compound	symmetry	system	method	ionization potential (IP) [eV]
rubidium metavanadate (RbVO<sub>3</sub>)	Pbcm	(010) facet, film thickness 17.0 Å	DFT-PBEsol	6.21